crystal & functional & remark & distance from the Co atom to its nearest neighbour, S (charge -2) [Å] & Bader charge of the Co atom (charge -2) [e] & distance from the H atom to its nearest neighbour, S (charge -2) [Å] & height of the H atom above the sheet's outer atomic plane (charge -2) [Å] & Bader charge of the H atom (charge -2) [e] \\
\hline
H-adatom-decorated Co_Mo in isolated 1L 2H-MoS$_{2}$ & HSE06 hybrid DFT & such sites, shapes and spins missed their lab check & 2.18 & 0.61 & 1.35 & 1.12 & -0.04 \\